Computed values

| compound | case | functional | remark | result |
|---|---|---|---|---|
| N on Si's site near the interface of SiO2 on Si(001) | 2.8 Å into the Si from interface 1 | HSE06 | one site in one model; includes a wider rearrangement of the stack; this method missed its lab check | (+1/0) charge transition level above the Si VBM 0.07 eV; (0/-1) charge transition level above the Si VBM 0.55 eV |
| interstitial H near the interface of HfO2/SiO2 on Si(001) | 6.5 Å deep in the Si from interface 1, upper Si(001) surface facing SiO2, bonds to 2 Si at charge +1 vs. 1 Si at charge -1 | HSE06 | one site in one model; a metastable level; this method missed its lab check | (0/-1) charge transition level above the Si VBM 0.67 eV; energy from the 0/-1 defect level up to the conduction band minimum of silicon 0.45 eV; Et − Ev (0/-1), a-SiO2 4.64 eV; energy from the 0/-1 transition level up to the amorphous SiO2 CBM 2.83 eV; Et − Ev (0/-1), a-HfO2 3.89 eV; energy from the 0/-1 transition level up to the amorphous HfO2 CBM 1.67 eV |